First-principles data

[r²SCAN+rVV10//rev-vdW-DF2] splitting of surface-bound NH into hydrogen and nitrogen adatoms on the (0001) face of ruthenium already carrying 9.8 NH per square nanometer, lateral cell area: 1.02 nm² (remark: not checked against measurements): reaction energy at infinite separation of the adsorbed species = 0.37 eV
[optB88-vdW//r²SCAN+rVV10] bare tungsten(110), reaction C4H10O3P* + H2O → BuPO3H2 + OH* at a full inhibitor layer of butylphosphonic acid (bound by BuPO3H2 → PC4H10O3* + ½ H2; 5.4 per nm²), slab cell with a surface area of 1.48 nm² (remark: r2SCAN+rVV10 missed its lab check on layers' densities and losses; other bonds change too): adsorbed-product state energy with respect to the isolated reactants = 0.58 eV, ΔEr for non-interacting reactants going to non-interacting products = 1.73 eV, desorption energy E_des of the gas-phase product = 1.14 eV
[r²SCAN+rVV10//rev-vdW-DF2] H2O* + I* → HI* + OH* step on the (110) surface of Mo (remark: not checked against measurements): reaction energy at infinite separation of the adsorbed species = 1.08 eV
[HSE06-D3(BJ)//r²SCAN+rVV10 with a CCSD(T) cluster correction] α-cristobalite SiO2(101) surface with 4.9 Si-H groups per nm², reaction Si-H* + MoCl5 → Si-Cl* + MoHCl4, slab cell with a surface area of 1.63 nm² (remark: not checked against measurements): adsorbed-product state energy with respect to the isolated reactants = -0.99 eV, ΔEr for non-interacting reactants going to non-interacting products = -0.50 eV, desorption energy E_des of the gas-phase product = 0.49 eV
[r²SCAN on r²SCAN+rVV10 geometries] amorphous-phase Hf2Si2O5N2, reaction Si-N + HF → Si-F + H-N of one molecule with one Si-N bond, cleavage of one 1.69 Å bond selected for a low-lying TS, attacked Si coordinated to 3 O and 1 N, departing N to 1 Si and 3 Hf at 95°, 97° and 138° relative to the cleaved bond (remark: the same calculation in r2SCAN+rVV10 missed its lab check on reaction energies; a learned potential made the glass; other bonds change too; the search is unsure in glasses with a metal; the molecule falls apart with no barrier; the attacked bond doesn't fully break): ΔEr with respect to the isolated gas molecule and the empty glass host (exothermic if < 0) = -0.90 eV
[optB88-vdW//rev-vdW-DF2] reaction Ir(EtCp)(CO)2* → Ir(CO)2* + (EtCp)* on Ir(111) (remark: this method puts whole depositions too far uphill): reaction energy at infinite separation of the adsorbed species = -0.21 eV
[r²SCAN+rVV10//rev-vdW-DF2] N2O(a) → NO(a) + N(a) on the Cu(111) facet (remark: not checked against measurements): reaction energy at infinite separation of the adsorbed species = 0.58 eV
[ωB97M-V//r²SCAN+rVV10 with a CCSD(T) cluster correction] 4H-SiC(0001) that is otherwise covered with H, reaction SiH2(g) → SiH2* (addition to dangling bonds; one Si atom bonds to the bare site) at a bare Si atom, H on an adjacent Si, 0.98 nm² surface cell (remark: not checked against measurements; a structure isn't fully relaxed): E(product) − E(separated reactants) = -2.64 eV
[optB88-vdW//rev-vdW-DF2] C2H2(a) → CHC(a) + H(a) on the Rh(111) facet (remark: not checked against measurements): reaction energy at infinite separation of the adsorbed species = 0.40 eV
[optB88-vdW//rev-vdW-DF2] reaction Al(CH3)2(Cp)* → Al(CH3)(Cp)* + CH3* on Al-terminated Al3Ta(110) (remark: this method puts whole depositions too far uphill): reaction energy at infinite separation of the adsorbed species = 0.22 eV
[rev-vdW-DF2//r²SCAN+rVV10] biaxially strained (+3.0%) clean Si(001)-(2×1), reaction Sn (adatom) + Si (top layer) → Sn (top layer) + Si (adatom) (an adatom's exchange into the top layer), lateral cell area of 2.51 nm² (remark: not checked against measurements): E_rxn = 0.23 eV
[rev-vdW-DF2//r²SCAN+rVV10] H-covered Si0.5Ge0.5(001)-2×1, strained to the lattice of Si (−2.0%), reaction H* + H* → H2(g) (recombinative desorption) at the two atoms of one dimer (Si-H and Ge-H), 2.36 nm² cell (remark: not checked against measurements; one random arrangement of the alloy; other bonds change too; the surface rearranged as it relaxed): ΔE to the non-interacting products (reaction energy) = 1.38 eV, ΔE_rxn (adsorbed products, before desorption) = 1.32 eV, desorption energy E_des (gaseous product) = 0.06 eV
[RPBE//r²SCAN+rVV10] monoclinic HfO2(-111) ALD starting surface with 2.3 terminal hydroxyls and 2.3 bridging hydroxyls (OH) per nm², reaction Mo(CO)6 → Mo(CO)5* + CO (neutral ligand's displacement), lateral cell area of 1.31 nm² (remark: not checked against measurements): energy change on going from the separated reactants to the separated products = 1.57 eV, product-complex energy relative to the separated reactants (products adsorbed, not yet desorbed) = 1.78 eV, desorption energy E_des (gaseous product) = -0.21 eV
[r²SCAN+rVV10//rev-vdW-DF2] the reaction AlCl4* → AlCl3* + Cl* on Al/Ni-terminated NiAl(110) (remark: this method puts whole depositions too far uphill): reaction energy at infinite separation of the adsorbed species = -0.56 eV
[r²SCAN+rVV10//rev-vdW-DF2] reaction Mo((CH3)3CN)* → MoN* + CH3C(CH3)CH3* on Mo/N-terminated β-Mo2N(001) (remark: this method puts whole depositions too far uphill; the program warned about an electronic state): reaction energy at infinite separation of the adsorbed species = -0.06 eV